Calculated properties

1. MgGaAlO4 in Imma: r²SCAN lowest optical phonon at the zone centre (negative if imaginary) 159.7 cm⁻¹
2. Mo2BGa in P63/mmc: rev-vdW-DF2 (remark: doubtful: it includes the strain energy of another functional's geometry) formation energy -0.2 eV/atom
3. ordered MgS₀.₂Te₀.₈ in I4̄, no. 82: LDA electron effective mass 0.16 m_e
4. ordered Cd₀.₂₅Hg₀.₂₅Zn₀.₅Se in Cm, no. 8, under uniaxial strain of +1% in the [100] direction: r²SCAN computed band gap 0.8 eV